The defect pair of molybdenum and off-center fluorine, each replacing one ruthenium atom, in hexagonal ruthenium (space group P63/mmc) (96-site supercell, pair separation 3.43 Å, lattice-site separation 3.79 Å, 2 common host neighbors, F coordinated by 3 Ru) was studied in RPBE on rescaled r²SCAN geometries (remark: the same calculation in r2SCAN missed its lab check on indium's pairs in Cu and Ag; may include binding to the vacancy beside F; the interaction reaches far, so further shells and periodic images may matter), where its binding energy (positive if they attract) equals -0.036 eV.